First-principles data

Task: estimate the HSE06 result for C16H6Cu2N16 (space group #14).
Answer: computed band gap 3.04 eV

Q: What does HSE06 give for Fr2UTe3O12 (space group R-3m)?
A: The computed band gap is 0.00 eV.

Task: estimate the HSE06 result for KIn2CrF6 (space group #58).
Answer: computed band gap 3.70 eV

Q: What does r2SCAN give for HfIrPt (space group #63)?
A: The computed band gap is 0.00 eV.

Task: estimate the HSE06 result for C23H22O5 (space group #1).
Answer: computed band gap 3.42 eV

Q: What does HSE06 give for Ba2HOBr (space group #156)?
A: The computed band gap is 4.67 eV.

Task: estimate the HSE06 result for Rb6ZnBr8 (space group #148).
Answer: computed band gap 4.69 eV

Q: What does r²SCAN+rVV10 give for PbBiO2(NO3) (space group Cm)?
A: The computed band gap is 2.36 eV.

Q: What does HSE06 give for Sc2NiSi2 (space group #127)?
A: The computed band gap is 0.00 eV.

Task: estimate the HSE06 result for Ag2SiTe4 (space group #121).
Answer: computed band gap 0.00 eV

Task: estimate the HSE06 result for FrGdHgS3 (space group #63).
Answer: computed band gap 2.93 eV

As measured, Ce6Si4S17 (P-1) has a band gap of 2.56 eV (triclinic).
Q: What does HSE06 give for Ce6Si4S17 (space group #2)?
A: The computed band gap is 3.60 eV.

Q: What does HSE06 give for In3ZrF7 (space group P1)?
A: The computed band gap is 2.74 eV.

Q: What does r2SCAN give for TlCdO(AsO4) (space group #15)?
A: The computed band gap is 1.27 eV.

Task: estimate the GW (G₀W₀@r²SCAN) result for cotunnite-type CaH2 (space group #62).
Answer: computed band gap 5.27 eV

Q: What does r2SCAN give for Ba8Ir2Au (space group C2/m)?
A: The computed band gap is 0.00 eV.

Q: What does HSE06 give for CsCeP2S6 (space group #14)?
A: The computed band gap is 3.86 eV.

Q: What does HSE06 give for RbCoRhSe3 (space group #11)?
A: The computed band gap is 1.77 eV.

Q: What does HSE06 give for Y2MgPtO6 (space group P21/c)?
A: The computed band gap is 3.96 eV.

Task: estimate the HSE06 result for NaC4N3 (space group #2).
Answer: computed band gap 4.91 eV

Q: What does HSE06 give for Tl6PbCl8 (space group #148)?
A: The computed band gap is 4.06 eV.

Task: estimate the HSE06 result for La4IrNSe2 (space group #10).
Answer: computed band gap 0.00 eV

Task: estimate the r2SCAN result for Nb6WRh (space group I4/mmm).
Answer: computed band gap 0.00 eV

Q: What does HSE06 give for BaGeO3 (space group #15)?
A: The computed band gap is 5.15 eV.